First-principles data

KBiSn2O6 in R3, rhombohedral / MACE-MPA-0 (machine-learned potential) / Hill shear modulus 57.03 GPa / E_Hill 144.3 GPa / elastic stiffness coefficient c11 200.9 GPa / elastic stiffness coefficient c12 93.55 GPa / elastic stiffness coefficient c13 51.23 GPa / elastic stiffness coefficient c33 149.7 GPa
Fe2Ga3 in P-3m1, trigonal / r2SCAN / K0 109 GPa
Mn3Fe2Co2 in R3m / r2SCAN / volume 10.1 A^3/atom
Pd8SbP2 in C2/m, monoclinic / r2SCAN / volume 15.4 A^3/atom
Y4SeO2 in R-3m, rhombohedral, -0.5% isotropic strain within the (11-20) plane / PBEsol / volume 18.8 A^3/atom
CO2 in P42/mnm, tetragonal, 1 GPa / r2SCAN / electron band mass 0.69 m0
Ca2Ge3O8 in C2/m, monoclinic / LDA / theoretical smallest direct gap 3.457 eV
Zr2NiGeSi in C2/m / SevenNet-l3i5 (machine-learned potential) / volume 16.6 A^3/atom
Sr3RuO6 in C2/m, monoclinic, uniaxially strained by -0.5% along [100] / WC / net magnetic moment μ 0.20 μ_B/atom
MoCl3 in Pm-3m, cubic / r2SCAN / real part of the complex refractive index at 193 nm 1.471
Hg6Se5Te in P-3m1, on the lattice of Sn6Se5Te / r2SCAN / mean nearest-neighbour (NN) spacing 2.959 Å / mean bond length between the Hg site and its 6 nearest neighbours 3.041 Å
SrIr2P2 in I4/mmm, tetragonal, uniaxially strained by +1.5% along [110] / PBEsol / volume 18.3 A^3/atom
C10Cl4N4S4 in P21/c, monoclinic / HSE06+D3(BJ) (remark: doubtful) / electron band mass 4.20 m0
Mg3HfRh8 in P3m1 / MACE-MPA-0 (machine-learned potential) / elastic stiffness coefficient c44 22.27 GPa / Poisson's ratio from the Hill-averaged bulk and shear moduli 0.376 / longitudinal sound velocity vl (polycrystalline) 4.689 km/s / S-wave velocity of the polycrystalline material 2.092 km/s / elastic-constant Debye temperature TD 278.3 K
Gd2CN2O2 in P-3m1, -0.75% biaxial strain in the (0001) plane / DD-RSH-CAM / theoretical Eg 5.87 eV
TiCo4Al3 in I4/mmm, at 3 GPa / PET-OMat-S (machine-learned potential) / volume 11.8 A^3/atom